Simulation summary

According to r2SCAN, the Ni2ZnAl(110) surface (Fm-3m) (NSP calculation) has a WF of 4.87 eV.